DFT results

Within r2SCAN, CoSi₂ [No. 225] (fluorite structure, [111] tension at a constant hydrostatic pressure of 8 GPa, other stress components relaxed, stress and strain relative to the hydrostatic state) is found to have a strain enthalpy (at 1% tensile strain) of 1.0 meV/atom, a strain enthalpy (at 2.5% tensile strain) of 6.1 meV/atom, a strain enthalpy (at 5% tensile strain) of 23.1 meV/atom, a strain enthalpy (at 7.5% tensile strain) of 47.5 meV/atom, a strain enthalpy (at 8.8% tensile strain) of 61.1 meV/atom and a strain enthalpy (at 9.4% tensile strain) of 68.2 meV/atom.

Within r2SCAN, Ge [No. 227] ((111)[112̄] shear at a constant hydrostatic pressure of 8 GPa, other stress components relaxed, stress and strain relative to the hydrostatic state) is found to have a strain enthalpy (at 1.4% shear strain) of 0.6 meV/atom, a strain enthalpy (at 3.5% shear strain) of 3.9 meV/atom, a strain enthalpy (at 7% shear strain) of 15.0 meV/atom, a strain enthalpy (at 10.5% shear strain) of 32.0 meV/atom, a strain enthalpy (at 14% shear strain) of 53.6 meV/atom and a strain enthalpy (at 17.5% shear strain) of 77.8 meV/atom.

Within r2SCAN, AlNi [No. 221] (constant hydrostatic P = 8 GPa, tension ∥ [111], other σij relaxed, σ and ε referenced to the state under P alone) (remark: past the first instability in r2SCAN) is found to have a strain enthalpy (at 30% tensile strain) of 473.3 meV/atom and a strain enthalpy (at 32.5% tensile strain) of 519.8 meV/atom.

Within r2SCAN, NTa [No. 187] (WC prototype, relaxed (0001)[11̄00] shear at fixed hydrostatic pressure P = 4 GPa, stress and strain referenced to the unsheared crystal at P) is found to have a strain enthalpy (at 1.4% shear strain) of 1.7 meV/atom, a strain enthalpy (at 3.5% shear strain) of 10.6 meV/atom, a strain enthalpy (at 7% shear strain) of 41.7 meV/atom, a strain enthalpy (at 10.5% shear strain) of 91.2 meV/atom, a strain enthalpy (at 14% shear strain) of 154.5 meV/atom and a strain enthalpy (at 16.1% shear strain) of 195.5 meV/atom.

Within r2SCAN, AlRu [No. 221] (constant hydrostatic P = 8 GPa, tension ∥ [100], other σij relaxed, σ and ε referenced to the state under P alone) is found to have a strain enthalpy (at 1% tensile strain) of 1.0 meV/atom, a strain enthalpy (at 2.5% tensile strain) of 6.3 meV/atom, a strain enthalpy (at 5% tensile strain) of 24.1 meV/atom, a strain enthalpy (at 7.5% tensile strain) of 51.9 meV/atom, a strain enthalpy (at 10% tensile strain) of 88.2 meV/atom and a strain enthalpy (at 12.5% tensile strain) of 131.9 meV/atom.

Al [Fm-3m] (under a constant hydrostatic pressure of 8 GPa, in tension along [100], other stresses relaxed, stress and strain counted from the hydrostatic state) was studied in r2SCAN (remark: past the first instability in r2SCAN), where its strain enthalpy (at 32.5% tensile strain) equals 417.3 meV/atom, its strain enthalpy (at 35% tensile strain) equals 465.5 meV/atom, its strain enthalpy (at 37.5% tensile strain) equals 513.7 meV/atom, its strain enthalpy (at 40% tensile strain) equals 561.4 meV/atom and its strain enthalpy (at 42.5% tensile strain) equals 608.5 meV/atom.

Within r2SCAN, InP [No. 216] (constant hydrostatic P = 8 GPa, tension ∥ [100], other σij relaxed, σ and ε referenced to the state under P alone) (remark: past the first instability in r2SCAN) is found to have a strain enthalpy (at 20% tensile strain) of 208.3 meV/atom, a strain enthalpy (at 22.5% tensile strain) of 266.7 meV/atom, a strain enthalpy (at 25% tensile strain) of 331.4 meV/atom, a strain enthalpy (at 27.5% tensile strain) of 400.7 meV/atom, a strain enthalpy (at 30% tensile strain) of 472.4 meV/atom and a strain enthalpy (at 32.5% tensile strain) of 544.8 meV/atom.

Within r2SCAN, Ta [Im-3m] (under a constant hydrostatic pressure of 8 GPa, in tension along [111], other stresses relaxed, stress and strain counted from the hydrostatic state) (remark: past the first instability in r2SCAN) is found to have a strain enthalpy (at 37.5% tensile strain) of 795.2 meV/atom and a strain enthalpy (at 40% tensile strain) of 872.4 meV/atom.

NTi [No. 225] (constant hydrostatic P = 8 GPa, tension ∥ [100], other σij relaxed, σ and ε referenced to the state under P alone) was studied in r2SCAN, where its strain enthalpy (at 1% tensile strain) equals 1.9 meV/atom, its strain enthalpy (at 2.5% tensile strain) equals 10.9 meV/atom, its strain enthalpy (at 5% tensile strain) equals 39.0 meV/atom and its strain enthalpy (at 7.5% tensile strain) equals 79.6 meV/atom.

Ir [No. 225] ((111)[112̄] shear at a constant hydrostatic pressure of 4 GPa, other stress components relaxed, stress and strain relative to the hydrostatic state) was studied in r2SCAN, where its strain enthalpy (at 1.4% shear strain) equals 1.9 meV/atom, its strain enthalpy (at 3.5% shear strain) equals 11.6 meV/atom, its strain enthalpy (at 7% shear strain) equals 44.7 meV/atom and its strain enthalpy (at 10.5% shear strain) equals 95.0 meV/atom.

Within r2SCAN, Si₂W [No. 139] (C11b-type, stress-relaxed [100] tensile test, constant hydrostatic P = 8 GPa, stress and strain referenced to the unstretched crystal at P) is found to have a strain enthalpy (at 1% tensile strain) of 1.8 meV/atom, a strain enthalpy (at 2.5% tensile strain) of 10.9 meV/atom, a strain enthalpy (at 5% tensile strain) of 41.5 meV/atom, a strain enthalpy (at 7.5% tensile strain) of 88.7 meV/atom, a strain enthalpy (at 10% tensile strain) of 150.0 meV/atom and a strain enthalpy (at 12.5% tensile strain) of 223.0 meV/atom.

Rh [No. 225] ((111)[112̄] shear at a constant hydrostatic pressure of 4 GPa, other stress components relaxed, stress and strain relative to the hydrostatic state) was studied in r2SCAN, where its strain enthalpy (at 1.4% shear strain) equals 1.2 meV/atom, its strain enthalpy (at 3.5% shear strain) equals 7.5 meV/atom, its strain enthalpy (at 7% shear strain) equals 28.7 meV/atom, its strain enthalpy (at 10.5% shear strain) equals 60.2 meV/atom, its strain enthalpy (at 12.2% shear strain) equals 78.5 meV/atom and its strain enthalpy (at 14% shear strain) equals 97.6 meV/atom.